Simulation summary

DFT (PBEsol) gives the band of the O-H stretch of hydrogen-bonded OH bonded to Si (one mode per cell) at the reacting site after the step Hf-O-H* + SiMe3(NMe2) → Hf-O-SiMe3* + HNMe2 (earlier: HfCl4 binds at O-H and loses Cl as HCl, then H2O replaces the grafted group's Cl with OH, releasing HCl (three times)) on α-cristobalite SiO2(101) with 4.9 single silanols per nm² (1.6 nm² cell) (remark: another conformer than in r2SCAN+rVV10; the product may have lower forms) an average bond length for the stretching mode of 1.007 Å.